DFT results

formula & functional & remark & vibrational thermal conductivity at 300 K [W/(m K)] \\
\hline
amorphous Ni60B25Fe15 & r²SCAN & a learned potential made the glass; this method failed its lab check & 0.92 \\
a-Fe₀.₆₆P₀.₂₂B₀.₁₂ & r²SCAN & a learned potential made the glass; this method failed its lab check & 0.77 \\
a-Co₀.₆₃Ti₀.₁₄Ta₀.₁₂B₀.₁₁ & r²SCAN & a learned potential made the glass; this method failed its lab check & 0.64 \\
a-Fe₀.₆₉B₀.₁₇Co₀.₁₄ & r²SCAN & a learned potential made the glass; this method failed its lab check & 0.95 \\
a-Mo₀.₇₇Fe₀.₂₃ & r²SCAN & a learned potential made the glass; some cells are partly ordered; this method failed its lab check & 0.79 \\
a-Co₀.₇₇P₀.₂₃ & r²SCAN & a learned potential made the glass; this method failed its lab check & 0.86 \\
a-Fe₀.₈₄B₀.₁₁Co₀.₀₅ & r²SCAN & a learned potential made the glass; this method failed its lab check & 0.94 \\
amorphous Co84Ta16 & r²SCAN & a learned potential made the glass; some cells are partly ordered; this method failed its lab check & 0.71 \\
a-Fe₀.₇₁P₀.₁₇Nb₀.₁₂ & r²SCAN & a learned potential made the glass; this method failed its lab check & 0.82 \\
a-Fe₀.₇₂Co₀.₁₈B₀.₁ & r²SCAN & a learned potential made the glass; this method failed its lab check & 0.95 \\
amorphous W37Mo26Fe20Si17 & r²SCAN & a learned potential made the glass; some cells are partly ordered; this method failed its lab check & 0.54 \\
amorphous Co73B22Sc5 & r²SCAN & a learned potential made the glass; this method failed its lab check & 0.89 \\
a-Fe₀.₆₄Ta₀.₂Si₀.₁₆ & r²SCAN & a learned potential made the glass; some cells are partly ordered; this method failed its lab check & 0.59 \\
amorphous Co81Sc12B7 & r²SCAN & a learned potential made the glass; this method failed its lab check & 0.92 \\
a-Fe₀.₆₇B₀.₃₃ & r²SCAN & a learned potential made the glass; this method failed its lab check & 0.86 \\
a-Fe₀.₈₇Zr₀.₁₃ & r²SCAN & a learned potential made the glass; this method failed its lab check & 0.83 \\
a-Ni₀.₇₂Pt₀.₂₈ & r²SCAN & a learned potential made the glass; this method failed its lab check & 0.58 \\
amorphous Co84Nb16 & r²SCAN & a learned potential made the glass; some cells are partly ordered; this method failed its lab check & 0.93 \\
amorphous Fe73P18Hf9 & r²SCAN & a learned potential made the glass; this method failed its lab check & 0.67 \\
a-Co₀.₈₃Nb₀.₁₂Ta₀.₀₅ & r²SCAN & a learned potential made the glass; some cells are partly ordered; this method failed its lab check & 0.84 \\
a-Fe₀.₅₂B₀.₃₂Co₀.₁₆ & r²SCAN & a learned potential made the glass; this method failed its lab check & 0.88 \\
a-Fe₀.₃₆Co₀.₃₂Ta₀.₂W₀.₁₂ & r²SCAN & a learned potential made the glass; this method failed its lab check & 0.54 \\
a-Fe₀.₆₈B₀.₁₄Ga₀.₁₂Zr₀.₀₆ & r²SCAN & a learned potential made the glass; this method failed its lab check & 0.82 \\
a-Fe₀.₈₅P₀.₁₅ & r²SCAN & a learned potential made the glass; this method failed its lab check & 0.94 \\
amorphous Co89Ta11 & r²SCAN & a learned potential made the glass; some cells are partly ordered; this method failed its lab check & 0.81 \\
amorphous Ti52Cu30Ir13Co5 & r²SCAN & a learned potential made the glass; some cells are partly ordered; this method failed its lab check & 0.66 \\
a-Co₀.₆₂P₀.₂₄B₀.₁₄ & r²SCAN & a learned potential made the glass; this method failed its lab check & 0.79 \\
amorphous Fe81B13.5Si3.5C2 & r²SCAN & a learned potential made the glass; this method failed its lab check & 0.92 \\
a-Co₀.₈₆Hf₀.₁₄ & r²SCAN & a learned potential made the glass; this method failed its lab check & 0.68 \\
a-Ni₀.₅₃Fe₀.₁₇Co₀.₁₆B₀.₁₄ & r²SCAN & a learned potential made the glass; some cells are partly ordered; this method failed its lab check & 0.96 \\
amorphous Co62B33W5 & r²SCAN & a learned potential made the glass; this method failed its lab check & 0.79 \\
a-Fe₀.₇₈B₀.₁₃Co₀.₀₉ & r²SCAN & a learned potential made the glass; some cells are partly ordered; this method failed its lab check & 0.97 \\